{"compound": "intermetallic TaRh", "space_group": "P2_1/m, No. 11", "method": "r²SCAN", "minimum pair distance r_min around Rh sites [Å]": 2.605}